{"formula": "gas-phase dissociative ionization e⁻ + Ir(CO)(CNMe) → Ir(CO) + CNMe⁺ + 2 e⁻", "case": "CNMe: methyl isocyanide", "xc": "CCSD(T)//ωB97X-D3(BJ)", "remark": "not checked against measurements", "thermochemical reaction threshold ΔE(0 K) [eV]": 13.54}